[r2SCAN ΔSCF] baddeleyite-type HfO₂, magnesium–yttrium complex (Mg_Hf–Y_Hf), charge -1, atom: O with 1 O at 1.50 Å, 1 Mg at 2.08 Å, 1 Hf at 2.21 Å and 1 Y at 2.85 Å, 2.1 Å from the defect (remark: such values missed their lab check): initial-state component of the oxygen 1s XPS chemical shift, referenced to the same crystallographic site in the defect-free host = 1.90 eV
[PBEsol ΔSCF on HSE06+D3(BJ) geometries] amorphous HfO2 on monolayer MoS2, O atom (bonded to 1 H at 0.97 Å and 2 Hf at 2.10 to 2.17 Å; bonded to the added H; 1.1 Å into the amorphous HfO2 from the interface) at Cl on S's site with added H (charge +1; spin moment 1 μB; 0.6 Å into the monolayer MoS2 from the interface) in a stack (remark: atoms' shifts narrowly missed their lab check; one small model of the interface): contribution of initial-state effects to the oxygen 1s XPS shift compared with the same atom without the defect = 1.68 eV, screening part of the defect-induced O 1s core-level shift (same atom, with vs. without the defect) = 0.73 eV